Calculated properties

RPA@r2SCAN gives ScV2B6 in P63/mmc an energy relative to the P6/mmm order with 50% unlike pairs of -8.614 meV/atom.